Simulation summary

U₃Pd₃Sb₄ in I4̄3d, silicon-for-antimony substitution (Si_Sb), 1 out of 16
functional: DFT (PBEsol)
cell spin magnetic moment: 23 μB
maximum site-projected spin moment: 1.921 μB

Cu₂ZnGeS₂Te₂ in C2, bromine-for-sulfur substitution (Br_S), 1 out of 8
functional: r²SCAN+D3(BJ)
cell spin magnetic moment: 0.993 μB
maximum site-projected spin moment: 0.153 μB

strontium orthogermanate in I4/mmm, neutral strontium-site vacancy (V_Sr), 35 atoms per supercell
functional: DFT (PBEsol)
cell spin magnetic moment: 2 μB
maximum site-projected spin moment: 0.186 μB

ordered Rb₀.₅K₀.₅ScS₂ in P6̄m2, neutral sulfur-site vacancy (V_S) (site 1 of 2), 32 atoms per supercell
functional: DFT (PBEsol)
remark: doubtful
cell spin magnetic moment: 0.444 μB
maximum site-projected spin moment: 0.032 μB

1T-platinum disulphide, tantalum-for-platinum substitution (Ta_Pt), 1 out of 9
functional: DFT (LDA)
remark: doubtful
cell spin magnetic moment: 0.031 μB
maximum site-projected spin moment: 0.009 μB

ordered MoS₀.₂₅Se₁.₂₅Te₀.₅ in P3m1, neutral molybdenum-site vacancy (V_Mo) (site 4 of 4), 36 atoms per supercell
functional: HSEsol
remark: doubtful
cell spin magnetic moment: 0.444 μB
maximum site-projected spin moment: 0.171 μB

TeSe2, Bi substituting for Te in a sheet, 1 in 12
functional: hybrid DFT (HSE06)
cell spin magnetic moment: 1 μB
maximum site-projected spin moment: 0.489 μB

AsOF in P21/c, P substituting for O, 12.5% P
functional: r²SCAN+D3(BJ)
cell spin magnetic moment: 1 μB
maximum site-projected spin moment: 0.485 μB

potassium monouranate in I4/mmm, vanadium-for-uranium substitution, 1 out of 5
functional: DFT (r2SCAN)
cell spin magnetic moment: 0.999 μB
maximum site-projected spin moment: 0.130 μB

Na3HS2O8 in P21/c, P substituting for O (site 2 of 8), 1 in 32
functional: DFT (r2SCAN)
cell spin magnetic moment: 1 μB
maximum site-projected spin moment: 0.126 μB

Cu₂SnCl₆ in R3, oxygen-for-chlorine substitution (O_Cl) (site 2 of 2), 1 out of 24
functional: r²SCAN+D3(BJ)
cell spin magnetic moment: 1 μB
maximum site-projected spin moment: 0.463 μB

yttrium triiodide, neutral yttrium-site vacancy (V_Y) in a sheet, 32 atoms per supercell
functional: DFT (PBEsol)
remark: doubtful
cell spin magnetic moment: 0.397 μB
maximum site-projected spin moment: 0.083 μB